We ran r2SCAN+SOC on a Si-on-Ge substitution in Hf₃Ti₂Ge₃ (space group P6₃/mcm) (substituted fraction x = 1/12) (remark: doubtful: it includes the strain energy of another functional's geometry) and found that its substitution energy E_sub is -0.2 eV.
We ran r2SCAN on Al substituting for Ga in Au5AgGa (space group P4/mmm) (1 in 4) and found that its substitution energy E_sub is -0.6 eV.
When Te substituting for Br (next to 2 Ca) in Rb2CaBr4 (space group C2/m) (1 in 20) is calculated with HSE06, the substitution energy E_sub is 2.9 eV.
We ran N12 on a Mg-on-Zn substitution (site 3 of 3) in Sr₅Zn₆ (space group C2/m) (substituted fraction x = 1/18) (remark: doubtful: it includes the strain energy of another functional's geometry) and found that its substitution energy E_sub is 0.4 eV.